Simulation summary

formula  space group  case  method  remark  result
In6YLa5  C2/m  -  PBEsol  doubtful: it relaxed to a cell whose proportions differ from the given one's by over 8%  electronic density of states near the Fermi level (within about 0.4 eV) 0.728 states/eV per atom
Ge10Si5C  Pm  In substituting for Ge (site 3 of 10), 1 in 20  r2SCAN  -  electronic density of states near the Fermi level (within about 0.4 eV) 0.107 states/eV per atom
SrPd12  Immm  Cd substituting for Pd (site 2 of 3), 1 in 24  HSE12s  -  electronic density of states near the Fermi level (within about 0.4 eV) 0.752 states/eV per atom
Co4LaCa  F-43m  -  HSE06  doubtful: the cells may be in different spin or electronic states, so their differences needn't come from the stated change  electronic density of states near the Fermi level (within about 0.4 eV) 0.512 states/eV per atom; DOS spin polarization near EF -26.61 %; largest atomic spin magnetic moment 1.729 μB